Calculated properties

## GeO2/Ge(110) interface with a nearby oxygen vacancy, 0.3 Å into the amorphous GeO2 from interface 1, at a site bonded to 2 Ge
DFT-HSE06 results
remark: one site in one model; one charge is only metastable; a charge may be bound only by the small cell; this method missed its lab check
configuration-coordinate difference ΔQ between the 0 and -2 charge states: 12.6 amu^½ Å

## MoO2F2(a) → MoOF2(a) + O(a) on the Mo(110) surface with a preadsorbed oxygen density of 10.7 atoms/nm², 1.12 nm² cell
RPBE//rev-vdW-DF2 results
remark: the layer rearranges into a higher form than its reference, and a lower one may exist; the layer has a lower arrangement that the search missed; the barrier may be far too high, as the path may not begin at the reactant's lowest pose
barrier height from the adsorbed reactant to the transition state: 1.16 eV

## the reaction Al(CH3)Cl2* → Al(CH3)Cl* + Cl* on Al/Cu-terminated θ-CuAl2(101)
rev-vdW-DF2 results
dTS(Al-Cl), breaking bond: 3.17 Å
rigid-slab imaginary frequency at the first-order saddle point, given as a positive number: 62 cm^-1
q_Bader(ads) at the TS: -0.32 e
change in forward activation energy on including zero-point energy: -0.02 eV

## clean monoclinic HfO2(-111) surface, O atom (in C2F3O2; bonded to C, and to Hf of the surface; one of 2 alike) of reacted CF3COOH (split into C2F3O2 (on Hf) and H (on O)), coverage 0.76 per nm²
PBEsol ΔSCF on r2SCAN+rVV10 geometries results
remark: its lab check passed, but had no case like this; other products may be lower
EB(O 1s) (adsorbate-free surface E_vac = 0, calibrated to one experimental line): 537.72 eV
ΔEB(O 1s) relative to the substrate line: 2.06 eV

## the reaction Al(CH3)3* + WO2Cl2* → Al(CH3)3Cl* + WO2Cl* on W(110)
rev-vdW-DF2 results
remark: this method puts whole depositions too far uphill; a pose with a barely broken bond is lower; a bond is so stretched that an adsorbate may be little more than its pieces
energy of reaction with all species adsorbed separately: -0.74 eV

## monoclinic ZrO2 in P21/c, Ge on Zr's site next to Hf on Zr's site, charge -1, spin 1/2, about C1 symmetry, nucleus: O with 1 Ge at 1.84 Å, 1 Zr at 2.07 Å and 1 Hf at 2.15 Å, 1.84 Å from the atom with the most spin
DFT-HSE06 results
remark: this charge is never the stable one
¹⁷O principal hyperfine coupling constant (smallest in magnitude): -35.8 MHz
oxygen-17 hyperfine interaction tensor eigenvalue with the middle absolute value: -35.9 MHz
oxygen-17 hyperfine interaction tensor eigenvalue farthest from zero: -75.7 MHz
core contribution to the ¹⁷O Fermi contact term: 10.3 MHz

## bare Au(111), etch step Cl2(g) → Cl (on 2 Au) + Cl (on 3 Au) (Cl2 breaking its Cl-Cl bond), 1.16 nm² cell
rev-vdW-DF2//r2SCAN+rVV10 results
remark: not checked against measurements
reaction energy relative to the separated reactants: -2.13 eV

## scandium trialuminide in Pm-3m, Mg randomly substituted for Al, 2.9 per 100 lattice sites, or 4% of the Al sites
DFT-PBEsol results
typical nearest-neighbor distance d(Mg–Mg): 5.20 Å
typical interatomic distance from magnesium to the closest scandium atom: 2.94 Å
typical interatomic distance from magnesium to the closest aluminum atom: 2.89 Å
typical nearest-neighbor distance d(Sc–Sc): 4.04 Å
typical interatomic distance from scandium to the closest aluminum atom: 2.87 Å
typical nearest-neighbor distance d(Al–Al): 2.87 Å

## non-crystalline In–Ga–Zn oxide with [In]:[Ga]:[Zn] = 1:2:1, 18 Zn atoms, defect-free, quenched sample 6
r2SCAN with semicore states results
remark: such values missed their lab check; a learned potential made the glass
overall mean magnitude of the ⁶⁷Zn NMR quadrupolar coupling C_Q: 22.5 MHz
⟨abs(C_Q)⟩ of ⁶⁷Zn over the 13 sites with 4 Zn–O bonds each: 24.9 MHz
⟨abs(C_Q)⟩ of ⁶⁷Zn over the 5 sites with 5 Zn–O bonds each: 16.2 MHz

## Si-Si bond oxidation by H2O2 in water (silicon cluster model SiH2(SiH3)-SiH3), 2 further explicit waters, etchant at 1 mol/L, an alternative to the lowest path found, multistep oxidation
PBE0-D3(BJ)/SMD//B3LYP-D4 results
remark: this method missed its lab check; a structure keeps a stray imaginary mode
ΔG‡(25 °C, largest rise from reactants or any earlier minimum): 122.2 kJ/mol

## cyclo[CH(Si)CHCHCHCH] adsorbed on Si-terminated Mo5Si3(110)
rev-vdW-DF2 results
remark: some starts fell apart, so it may be short-lived
shortest adsorbate-to-substrate Si–Mo bond distance: 2.43 Å
nearest-neighbour distance from adsorbate Si to surface Si: 2.59 Å
shortest adsorbate-to-substrate C–Si bond distance: 1.94 Å
intramolecular Si–C bond length of the adsorbed species: 1.95 Å
maximum C-C bond length within the adsorbate: 1.56 Å

## one H substituting for O in amorphous In-Ga-Sn oxide (In:Ga:Sn = 1:1:1), charge +1, with H bonded to Sn at 1.74 Å, In at 2.37 Å, and 2.28 Å from the nearest O
DFT-r2SCAN results
remark: a learned potential made the glass; this method's wavenumbers just missed their lab check
highest H vibrational frequency in the harmonic approximation: 1814 cm^-1
Bader charge on H: -0.43 e

## amorphous gallium zinc oxide with an atomic Ga:Zn ratio of 1:5, O atom (bonded to 2 Ga and 1 Zn; 3.20 Å from the defect) at an O vacancy holding two H (charge +2; as one H on metal and a hydroxyl; the missing O was bonded to 4 Zn; nearest metals Zn at 1.9 Å, Zn at 2.0 Å, Zn at 2.4 Å, Zn at 2.7 Å and Zn at 3.5 Å)
HSE06 on r2SCAN geometries results
remark: such values missed their lab check; a learned potential made the glass
¹⁷O QCC (C_Q): 4.61 MHz

## gaseous MoCl5(OSiMe3), name: pentachloro(trimethylsiloxo)molybdenum
ωB97X-D3(BJ) results
widest angle at molybdenum between Mo–Cl and Mo–O bonds: 171 degrees

## amorphous In-Ga-Zn oxide (In:Ga:Zn = 3:2:1), In atom (bonded to 6 O; to 5 O without the defect; 2.75 Å from the defect) at interstitial H (charge -1; as a hydroxyl; nearest metals Ga at 2.5 Å, Ga at 2.6 Å, Ga at 2.6 Å, In at 2.8 Å and In at 2.8 Å)
DFT-r2SCAN results
remark: not checked against measurements; a learned potential made the glass; it may ionize in a larger cell; metals trap two of the electrons, and in HSE06 such forms are almost never as stable as charge +1; includes a lasting rearrangement of the glass; without the cell's charged background, about 0.2 eV higher per unit of positive charge; with the core hole its sign may differ
In 1s binding energy shift without final-state effects, relative to the In average in the defect-free film: 0.38 eV
In 1s binding energy shift without final-state effects, relative to the same atom in the absence of the defect: 0.37 eV

## aqueous conversion of [V(C2H4O2)(OH)(H2O)4]²⁺ (octahedral, triplet, ligand bound by 1 carboxyl O, protonated at carboxyl O) to [V(C2H3O2)(H2O)5]²⁺ (octahedral, triplet, ligand bound by 1 carboxyl O), balanced by liquid water; ligand, in any protonation state: acetate
r2SCAN-D4/SMD//B3LYP-D4 with no outer waters results
remark: not checked against measurements
standard Gibbs free energy change at 25 °C: 9.6 kJ/mol

## hydrogen interstitial (H_i) in amorphous Ga2O3, 180-atom sample no. 3
HSE06 (relaxed in HSE06) + transition-state theory with r2SCAN prefactors results
remark: a learned potential made the glass; the activation energy is too high, to judge by measurements
log10 of the defect diffusivity in cm²/s, charge +1, 100 °C: -14.3
log10 of the defect diffusivity in cm²/s, charge +1, 200 °C: -11.8
log10 of the defect diffusivity in cm²/s, charge +1, 300 °C: -10.2
log10 of the defect diffusivity in cm²/s, charge +1, 400 °C: -9.0

## OH-terminated α-cristobalite SiO2(101) with 4.9 single Si-OH groups per nm², those unreacted O-H bonds that were held in place (2 per cell) around the step O-H* + Si(nPr)(OMe)3 → O-Si(nPr)(OMe)2* + MeOH, 1.6 nm² cell
finite-field PBEsol results
remark: not checked against measurements; each bond is taken as a local mode
total integrated IR intensity of their stretching bands before the step (out-of-plane polarization): 12 km/mol

## lead zirconate in Pbam, Ce_{Zr} center
DD-RSH-CAM results
remark: this charge state isn't settled
nearest-neighbour Ce–O distance, charge state -3: 2.25 Å
off-centre displacement of the Ce atom at charge -3: 0.24 Å

## reaction SiH3Cl* → SiH2Cl* + H* on Si-terminated PtSi(011) (axes b < a < c) precovered with 5.1 F per nm², 1.58 nm² cell
RPBE//rev-vdW-DF2 results
remark: it binds differently on the clean surface; the top lies below the separated reactants or products
coverage-induced shift of the transition-state energy from its clean-surface value, both relative to the gas phase: 0.37 eV

## HfSiO4 in I41/amd, vanadium (V, which isn't a vacancy) on Hf's site, charge -1, spin 1, about Cs symmetry, nucleus: V with 7 O at 2.01 to 2.28 Å, part of the defect and with the most spin
PBEsol on HSE06 geometries results
∫(ρ↑ − ρ↓) dV over the atom's Voronoi cell: 1.863 electrons

## amorphous indium gallium oxide with an atomic In:Ga ratio of 1:2, O atom (bonded to 1 In and 2 Ga; 2.70 Å from the defect) at an O vacancy with two H 3.5 and 4.1 Å away (charge 0; as two H on metals; the missing O was bonded to 1 In and 2 Ga; the metals nearest to the vacant site are Ga at 2.0 Å, In at 2.0 Å, Ga at 2.3 Å, In at 3.0 Å and In at 3.5 Å)
DFT-r2SCAN results
remark: not checked against measurements; a learned potential made the glass; with the core hole its sign may differ
O 1s binding energy shift without final-state effects, relative to the O average in the defect-free film: 0.31 eV
O 1s binding energy shift without final-state effects, relative to the same atom in the absence of the defect: 0.51 eV

## InAs (F-43m) with Sb on 6.25% of the As sites (1.1×10²¹ cm⁻³), periodic array of neutral dopants, at the undoped r2SCAN+rVV10 lattice, no spin-orbit coupling
TASK on r2SCAN geometries results
remark: not checked against measurements
root-mean-square matrix element for electron scattering by dopants, multiplied by the cell volume, at wavevector transfer 1.03 Å⁻¹ and 1.19 eV from the band edge: 48 eV Å³

## non-crystalline In–Ga–Zn oxide with [In]:[Ga]:[Zn] = 1:1:2, O vacancy (charge 0)
DFT-r2SCAN results
remark: not checked against measurements; a learned potential made the glass; with the core hole its sign may differ; some sites may ionize in a larger cell; some sites aren't minima in HSE06; some sites include a lasting rearrangement of the glass
initial-state O 1s core-electron binding energy shift (ΔCEBE) from the same atoms in the defect-free host, averaged over O within 4 Å of the defect, mean of 32 sites sampled: 0.01 eV
initial-state O 1s ⟨EB(with defect) − EB(without defect)⟩ over the same O atoms within 4 Å of the defect (minimum of 32 sites): -0.14 eV
initial-state O 1s binding energy shift (averaged over O atoms within 4 Å of the defect, relative to the same atoms in the defect-free structure, maximum of 32 sites): 0.19 eV
spread (1σ) of the initial-state O 1s BE shift among 32 sites, each the average over O atoms within 4 Å of the defect, relative to the same atoms in the defect-free structure: 0.07 eV